compound; space group; expt.; method; calculated band gap [eV]
orthorhombic HfMoTc; Cmcm; -; r²SCAN+rVV10; 0.00
rhombohedral Sr4Te3; R-3m; -; optB86b-vdW; 0.00
Ir3Si; I4/mcm; -; PBEsol; 0.00
monoclinic CsSb2F7; C2/c; -; evGW0; 7.93
tetragonal Ca2HgZnS4; I-42m; -; HSE06; 2.54
monoclinic Ag2CdSiTe2Se2; C2; -; r2SCAN; 0.77
hexagonal Na3Sr3GaP4; P63mc; -; r²SCAN+rVV10; 1.01
monoclinic CsK(ClO4)2; P21/m; -; r²SCANh; 7.60
Ni2CuB; Cmcm; -; r2SCAN; 0.00
orthorhombic Ga3PSe3; Pmn21; -; r2SCAN; 1.16
rhombohedral Ba3Ag2; R-3; -; r²SCAN+rVV10; 0.00
cubic ordered GaSb0.25P0.75; P-43m; -; HSE06; 1.09
tetragonal MgBeSe2; I-42d; -; DD-r²SCANH with spin-orbit coupling; 4.22
Sc2Fe3Co; R-3m; -; r2SCAN; 0.00
orthorhombic Sr2ScGaO5; -; -; evGW0; 5.44
orthorhombic Cu2ZnSiS4; -; band gap = 3.1 eV (wurtz-stannite, indirect, E parallel to c, extrapolated to 0 K); r2SCAN; 1.79